Compound, Space group, System, Functional, D(E) averaged from about 0.4 eV below to about 0.4 eV above E_F [states/eV per atom], Spin polarisation of the electronic states near the Fermi level [%], Total magnetization of the cell [μB], max. atomic spin moment m_s [μB]
tetragonal Pt3Al, "P4/mbm, #127", "Cr on the Pt site (CrPt) (site 1 of 3), sublattice concentration 1/24", r²SCAN+rVV10, 0.494, 8.58, 3.212, 3.317